Calculated properties

r2SCAN run on Ti at the Σ3(111)[1-10] coherent twin boundary in fcc Ir, taking the place of iridium atoms, 5.21 solute atoms per square nanometre finished: shortest Ti-Ir contact = 2.68 angstrom, titanium solute charge by Bader partitioning = 1.61 e, dilation normal to the GB plane relative to the clean GB = 0.00 angstrom